Simulation summary

GeSi₅ (Imm2), uniaxially strained by +3% along [001], zero transverse strain
functional: GFN1-xTB (tight binding)
calculated minimum direct band gap: 0.880 eV

wurtzite ZnS, +6.75% shear deformation between [11̄00] and [0001]
functional: HISS
calculated minimum direct band gap: 3.852 eV
strain energy: 8.763 meV atom⁻¹
τ_shear: 2.116 GPa
lab value: unstrained ZnS (2H, P63mc): band gap = 3.91 eV (2 K, gap at Gamma)

RbRhTe2 (R-3m)
functional: hybrid DFT (HSE06)
calculated minimum direct band gap: 1.265 eV

SnTe2 (Fdd2)
functional: DFT (r2SCAN)
calculated minimum direct band gap: 1.207 eV